NiHfF₆ (space group R3̄, rhombohedral) by r²SCAN+U shifted to the HSE06 gap => refractive index n (λ → ∞) 1.50, high-frequency dielectric constant ε_∞ 2.24, optical constant n at 589 nm 1.51, long-wavelength Δn 0.003, birefringence at 589 nm 0.004, Abbe value 76
TlInAt₂ (space group R3̄m, rhombohedral) by r²SCAN+rVV10 shifted to the HSE06 gap => refractive index n (λ → ∞) 2.82, high-frequency dielectric constant ε_∞ 7.98, optical constant n at 589 nm 3.38, long-wavelength Δn 0.003, birefringence at 589 nm 0.005, optical absorption edge at 1 μm⁻¹ (direct transitions only) 1.56 eV
Ag₅PdF₈ (space group I4̄, tetragonal) by r²SCAN shifted to the HSE06 gap => refractive index n (λ → ∞) 2.52, high-frequency dielectric constant ε_∞ 6.34, long-wavelength Δn 0.304, birefringence at 589 nm 0.306, optical absorption edge at 1 μm⁻¹ (direct transitions only) 1.20 eV, calculated optical absorption onset relative to E_g 0.15 eV
CoTi(PO₄)₂ (space group P1, triclinic) by r²SCAN+U shifted to the HSE06 gap => refractive index n (λ → ∞) 1.85, high-frequency dielectric constant ε_∞ 3.43, optical constant n at 589 nm 1.92, long-wavelength Δn 0.028, birefringence at 589 nm 0.036, optical absorption edge at 1 μm⁻¹ (direct transitions only) 2.64 eV